Calculated properties

## TaRh (P4/nmm), (001) surface, 17.9 Å film
PBEsol+SOC results
density of states within about 0.2 eV of the Fermi energy: 1.003 states/eV per atom

## (110) Pt1 Ta1 surface (P4/nmm), 11.8 Å thick
HSE12s results
remark: doubtful: it includes the strain energy of another functional's geometry
E_surf: 2.28 J m⁻²

## YGe2NbO8 (I-4m2), Bi substituting for Ge (site 1 of 2), 1 in 6
SOGGA results
calculated E_LUMO − E_HOMO: 0.000 eV

## (100) Cu1 Ti1 Zr1 surface (I4mm), 9.2 Å thick
DFT-LDA results
work function φ: 3.86 eV

## In3 N7 Sc4 (Imm2), C_N (site 3 of 7), 1/14 substitution
r2SCAN+D3(BJ) results
remark: doubtful: the moment doesn't fit the electron count, so bands are partly filled on this k-mesh
calculated widest DOS gap near the Fermi level EF: 0.931 eV
calculated E_LUMO − E_HOMO: 0.000 eV

## Ba2Al7Ge (P-4m2)
mBEEF results
density of states within about 0.4 eV of the Fermi energy: 0.251 states/eV per atom

## Cl2 Se2 Th1 (C2/m), sheet, 1-layer
rVV10 results
me*: 1.57 mₑ

## (100) ordered W0.8Mo0.2 surface (I4/m), 10.6 Å thick
r²SCAN results
calculated E_gap: 0.00 eV

## Ag1 Au1 Cd4 Ga2 O8 (C2)
TPSS results
remark: doubtful: it includes the strain energy of another functional's geometry
E_mix (ref. AgCd2GaO4 and AuCd2GaO4, both Aem2): -0.243 meV/atom

## Ga1 Pd2 Si1 Sr1 (P4/nmm)
GGA-PBEsol results
bulk modulus: 100 GPa

## Be1 Te2 Zn1 (P3m1)
HLE17 results
me*: 0.21 mₑ

## (010) Cs1 Mg1 Te2 Tl1 surface (C2/m), 7.0 Å thick
HSEsol results
calculated minimum vertical band gap: 2.347 eV

## Ge4 Si3 Sn5 (Cm), Bi_Sn (next to 1 Ge and 3 Sn), 1/15 substitution
GGA-PBEsol results
density of states within about 0.4 eV of the Fermi energy: 0.233 states/eV per atom

## (100) In2 O8 Sn1 Te1 surface (Cmmm), 10.0 Å thick
r2SCAN+D3(BJ)-ATM results
work function φ: 7.36 eV

## (100) Ge4 Ta3 Zr2 surface (P21/c), 13.0 Å thick
GGA-PBEsol results
work function φ: 4.60 eV

## CaNiSi2 (P63/mmc), (11-20) surface, 5.8 Å film
r²SCAN results
average distance from each atom to its closest neighbor: 2.469 Å
film thickness (nucleus to nucleus): 4.022 Å
closest atom–atom distance: 2.264 Å

## Pt9 Sn1 Zn2 (P4/mmm)
rVV10 results
density of states within about 0.4 eV of the Fermi energy: 0.703 states/eV per atom

## rock-salt ZrN (Fm-3m), Ce substituting for Zr, 1 in 16
GGA-PBEsol results
density of states within about 0.4 eV of the Fermi energy: 0.360 states/eV per atom

## hexagonal perovskite Ba5Ta4O15, Ru_Ta (3-fold site), 1/4 substitution
r²SCAN results
remark: doubtful
maximum local spin moment: 1.527 Bohr magnetons

## D022 NbAl3 (I4/mmm), Mg substituting for Al (site 1 of 2), 1 in 27
r²SCAN results
unit-cell parameter a: 3.845 Å
lattice parameter c: 8.592 Å
avg. dopant–NN distance (12 neighbors): 2.847 Å
volume change per atom: 0.746 %

## Y2Mo2O7 (Fd-3m), Bi substituting for Mo, 1 in 8
r²SCAN results
unit-cell parameter a: 10.36 Å
avg. dopant–NN distance (6 neighbors): 2.323 Å
volume change per atom: 2.758 %

## Ga2 Sn1 Te1 (I-42d)
GGA-PBEsol results
bulk modulus: 43 GPa

## Hf2CoGe2 (Cmmm), Ni substituting for Co, 1 in 6
r²SCAN results
density of states within about 0.4 eV of the Fermi energy: 0.431 states/eV per atom

## C3 Ge1 Si1 (Cm)
DFT-LDA results
density of states within about 0.4 eV of the Fermi energy: 0.092 states/eV per atom